Simulation summary

According to DFT (r2SCAN), a freestanding 1.82-nm-thick (110)-oriented thin film of AlNi in Pm-3m (9-atomic-layer slab, ordered H adsorption on the top side at a coverage of 8.6 × 10¹⁴ atoms/cm²) has a relaxed interlayer distance between layers 1 and 2 from the top of 2.011 Å, a relaxed interlayer distance between layers 2 and 3 from the top of 2.044 Å and a relaxed interlayer distance between layers 3 and 4 from the top of 2.022 Å.

At the DFT (r2SCAN) level, polar orthorhombic (Pca21) ZrO2 with La on 6.25% of the cation sites and H on 3.12% of the anion sites (stress-free, one quasi-random Zr30La2O62H2 cell) (remark: not checked against measurements) shows a cell length a of 5.311 Å, a lattice constant b of 5.102 Å and a c-axis lattice constant of 5.135 Å.

According to LAK on r2SCAN geometries, an O atom (bonded to 1 In, 2 Ga and 1 Zn; 3.64 Å from the defect) at interstitial H (charge -1; as a hydroxyl; nearest metals Zn at 2.6 Å, Ga at 2.6 Å, In at 2.8 Å, Ga at 2.9 Å and Zn at 3.3 Å) in amorphous indium gallium zinc oxide with an atomic ratio of In:Ga:Zn = 3:2:1 (remark: such values missed their lab check; a learned potential made the glass; metals trap two of the electrons, and in HSE06 such forms are almost never as stable as charge +1; includes a lasting rearrangement of the glass) has a ¹⁷O NMR quadrupolar coupling parameter C_Q of 3.01 MHz.

According to RPBE//r2SCAN+rVV10, (dimethylamino)trimethylsilane adsorbed on clean (111) surface of platinum (simulation cell cross-section 1.07 nm²) (remark: not checked against measurements; its electronic state is in doubt) has an energy change on adsorption of the intact molecule (negative if bound) of 0.56 eV.